Calculated properties

bulk self-diffusion of iridium
functional: r2SCAN+rVV10
remark: the same calculation in r2SCAN missed its lab check
migration barrier of the Ir vacancy: 2.75 eV
migration barrier of the Ir self-interstitial: 0.10 eV